We ran PBEsol on the rhombohedral Ba₂PtCuZn₆(112̄0) surface (R3̄m) (9.9 Å film) and found that its surface energy γ is 0.90 J/m².